Q: What does HSE06 give for the neutral Sb vacancy in BaFe4Sb12 (Im-3) (simulation box of 34 atoms)?
A: The density of states within about 0.4 eV of the Fermi energy is 0.228 states/eV per atom, the DOS spin polarization near E_F is 34.29 %, the net spin magnetic moment per cell is 11 Bohr magnetons and the largest atomic spin magnetic moment is 2.561 Bohr magnetons.